Simulation summary

Si2GeSn [R3m], at 2 GPa by HSE06 → computed direct gap Eg,dir 0.683 eV
Ge₃Bi₂Se₂Te₄ [R3m] by r²SCAN+rVV10 (remark: doubtful: the gap is so narrow that the bands may be crossed or inverted) → computed direct gap Eg,dir 0.394 eV
NaCsPH [P3m1], at 2 GPa by QSGW → computed direct gap Eg,dir 3.414 eV
NbPO5 [P4/nmm] by RS-DDH → computed direct gap Eg,dir 6.058 eV